First-principles data

compound	symmetry	functional	result
PbCoF4	I41/a	r2SCAN+U	mean atomic volume 14.9 Å^3/atom
Na2Cu2MnTe4	C2/m	DFT (r2SCAN)	magnetization M 0.41 μ_B/atom
La3N2I3	Cmcm	r2SCAN+rVV10	Bader volume averaged over La sites 22.7 Å3; Bader volume averaged over N sites 17.5 Å3; Bader volume averaged over I sites 43.6 Å3
Li3Mg5GeSb3	R3m	DFT (r2SCAN)	E above hull 15 meV per atom; energy of cohesion 2.67 eV per atom; density ρ 3.41 g/cc; heat of formation with spin-orbit effects included -0.599 eV per atom